With SCAN, we obtain for triclinic ReWMo$_2$P$_4$As$_4$ (P1) (remark: doubtful: it includes the strain energy of another functional's geometry) an energy of mixing from WMoP2As2 and ReMoP2As2 in the Cm structure of -1.930 meV/atom.